According to r²SCAN + spin-orbit coupling, Zn4TeSe2S (I-42m, #121) has an intrinsic conductivity per unit relaxation time (σ/τ) at T = 900 K of 7.2e-05 ×10¹⁸ per Ω m s. According to r²SCAN + spin-orbit coupling, CaSrS6 (C2, #5) has a σ/τ in the direction of maximum conductivity at zero doping and T = 600 K of 1.7e-05 ×10¹⁸ per Ω m s, a σ/τ in the direction of maximum conductivity at zero doping and T = 900 K of 0.0024 ×10¹⁸ per Ω m s, an undoped σ/τ along the second-best conducting axis at 600 K of 1.6e-05 ×10¹⁸ per Ω m s, an undoped σ/τ along the second-best conducting axis at 900 K of 0.0021 ×10¹⁸ per Ω m s, a σ/τ (no doping, third principal direction, T = 600 K) of 1.1e-05 ×10¹⁸ per Ω m s and a σ/τ (no doping, third principal direction, T = 900 K) of 0.0015 ×10¹⁸ per Ω m s. At the r²SCAN + spin-orbit coupling level, Ag6SbAsS6 (R3) shows an intrinsic conductivity per unit relaxation time (σ/τ) at T = 600 K of 3.1e-05 ×10¹⁸ per Ω m s and an intrinsic conductivity per unit relaxation time (σ/τ) at T = 900 K of 0.0032 ×10¹⁸ per Ω m s. According to HSE06 + spin-orbit coupling, AuIrSe2 (R-3m) has an intrinsic conductivity per unit relaxation time (σ/τ) at T = 900 K of 0.0037 ×10¹⁸ per Ω m s. At the r²SCAN + spin-orbit coupling level, KAuS2O8 (C2/c, #15) (remark: The holes are so heavy that they may hop rather than move in bands, which the calculation assumes) shows a σ/τ in the direction of maximum conductivity at zero doping and T = 900 K of 0.00013 ×10¹⁸ per Ω m s, an undoped σ/τ along the second-best conducting axis at 900 K of 8.1e-06 ×10¹⁸ per Ω m s and a σ/τ (no doping, third principal direction, T = 900 K) of 3e-06 ×10¹⁸ per Ω m s. According to HSE06 + spin-orbit coupling, ScBaSe2F (P4/mmm, #123) has an intrinsic conductivity per unit relaxation time (σ/τ) at T = 900 K of 6.3e-05 ×10¹⁸ per Ω m s. According to HSE06 + spin-orbit coupling, BiCa3As (Pmmn, #59) has an intrinsic σ/τ along the a axis at 600 K of 0.0010 ×10¹⁸ per Ω m s, an intrinsic σ/τ along the a axis at 900 K of 0.037 ×10¹⁸ per Ω m s, a b-axis electrical conductivity per relaxation time σ/τ of the undoped material at 600 K of 0.00079 ×10¹⁸ per Ω m s, a b-axis electrical conductivity per relaxation time σ/τ of the undoped material at 900 K of 0.025 ×10¹⁸ per Ω m s, a c-axis electrical conductivity per relaxation time σ/τ of the undoped material at 600 K of 0.00081 ×10¹⁸ per Ω m s and a c-axis electrical conductivity per relaxation time σ/τ of the undoped material at 900 K of 0.034 ×10¹⁸ per Ω m s. According to HSE06 + spin-orbit coupling, Sb2OSeS (C2/m, #12) has an intrinsic conductivity per unit relaxation time (σ/τ) at T = 900 K of 0.00090 ×10¹⁸ per Ω m s. At the HSE06 + spin-orbit coupling level, Bi2Pt3Se2 (I213, #199) shows an intrinsic conductivity per unit relaxation time (σ/τ) at T = 300 K of 160 ×10¹⁸ per Ω m s, an intrinsic conductivity per unit relaxation time (σ/τ) at T = 600 K of 160 ×10¹⁸ per Ω m s and an intrinsic conductivity per unit relaxation time (σ/τ) at T = 900 K of 160 ×10¹⁸ per Ω m s. At the r²SCAN + spin-orbit coupling level, ZnAgLaAs2 (P3m1, #156) (remark: The undoped crystal's own electrons and holes change the coefficient by 10 μV/K or more up to 10¹⁸ per cm³ at 600 K and up to 10¹⁹ at 900 K, and the second set's often at heavier doping and lower temperature too. Those values hang on the gap, and on giving electrons and holes the same relaxation time. r2SCAN usually makes a gap too narrow. HSE06 gives these bands a gap of 0.71 eV) shows an intrinsic conductivity per unit relaxation time (σ/τ) at T = 300 K of 4.6e-05 ×10¹⁸ per Ω m s, an intrinsic conductivity per unit relaxation time (σ/τ) at T = 600 K of 0.024 ×10¹⁸ per Ω m s and an intrinsic conductivity per unit relaxation time (σ/τ) at T = 900 K of 0.30 ×10¹⁸ per Ω m s. According to HSE06 + spin-orbit coupling, Sn2Mg3Ba (C2/m, #12) has a σ/τ in the direction of maximum conductivity at zero doping and T = 300 K of 120 ×10¹⁸ per Ω m s, a σ/τ in the direction of maximum conductivity at zero doping and T = 600 K of 130 ×10¹⁸ per Ω m s, a σ/τ in the direction of maximum conductivity at zero doping and T = 900 K of 130 ×10¹⁸ per Ω m s, an undoped σ/τ along the second-best conducting axis at 300 K of 53 ×10¹⁸ per Ω m s, an undoped σ/τ along the second-best conducting axis at 600 K of 49 ×10¹⁸ per Ω m s and an undoped σ/τ along the second-best conducting axis at 900 K of 52 ×10¹⁸ per Ω m s. According to r²SCAN + spin-orbit coupling, Mg2Ba2Sb3 (C2/m, #12) (remark: The undoped crystal's own electrons and holes change the coefficient by 10 μV/K or more up to 10¹⁸ per cm³ at 600 K and up to 10¹⁹ at 900 K, and the second set's often at heavier doping and lower temperature too. Those values hang on the gap, and on giving electrons and holes the same relaxation time. r2SCAN usually makes a gap too narrow. HSE06 gives these bands a gap of 0.68 eV) has a σ/τ in the direction of maximum conductivity at zero doping and T = 300 K of 0.00072 ×10¹⁸ per Ω m s, a σ/τ in the direction of maximum conductivity at zero doping and T = 600 K of 0.16 ×10¹⁸ per Ω m s, a σ/τ in the direction of maximum conductivity at zero doping and T = 900 K of 1.1 ×10¹⁸ per Ω m s, an undoped σ/τ along the second-best conducting axis at 300 K of 0.00037 ×10¹⁸ per Ω m s, an undoped σ/τ along the second-best conducting axis at 600 K of 0.074 ×10¹⁸ per Ω m s and an undoped σ/τ along the second-best conducting axis at 900 K of 0.46 ×10¹⁸ per Ω m s. At the r²SCAN + spin-orbit coupling level, BiZnBa2Sb (Cmc21, #36) (remark: The undoped crystal's own electrons and holes change the coefficient by 10 μV/K or more up to 10¹⁸ per cm³ at 300 K, up to 10¹⁹ at 600 K and up to 10¹⁹ at 900 K, and the second set's often at heavier doping and lower temperature too. Those values, of which some even have their sign reversed, hang on the gap, and on giving electrons and holes the same relaxation time. r2SCAN usually makes a gap too narrow. HSE06 gives these bands a gap of 0.25 eV) shows an intrinsic conductivity per unit relaxation time (σ/τ) at T = 300 K of 0.043 ×10¹⁸ per Ω m s, an intrinsic conductivity per unit relaxation time (σ/τ) at T = 600 K of 0.41 ×10¹⁸ per Ω m s and an intrinsic conductivity per unit relaxation time (σ/τ) at T = 900 K of 1.2 ×10¹⁸ per Ω m s. According to HSE06 + spin-orbit coupling, Y4N2Te2Se (C2/m, #12) has an intrinsic conductivity per unit relaxation time (σ/τ) at T = 600 K of 0.00036 ×10¹⁸ per Ω m s and an intrinsic conductivity per unit relaxation time (σ/τ) at T = 900 K of 0.019 ×10¹⁸ per Ω m s. According to HSE06 + spin-orbit coupling, BaSi7P10 (P1, #1) has a σ/τ in the direction of maximum conductivity at zero doping and T = 900 K of 0.0030 ×10¹⁸ per Ω m s, an undoped σ/τ along the second-best conducting axis at 900 K of 0.0018 ×10¹⁸ per Ω m s and a σ/τ (no doping, third principal direction, T = 900 K) of 0.0016 ×10¹⁸ per Ω m s. At the HSE06 + spin-orbit coupling level, LaY2N3 (C2/m) shows an intrinsic conductivity per unit relaxation time (σ/τ) at T = 600 K of 0.00042 ×10¹⁸ per Ω m s and an intrinsic conductivity per unit relaxation time (σ/τ) at T = 900 K of 0.026 ×10¹⁸ per Ω m s.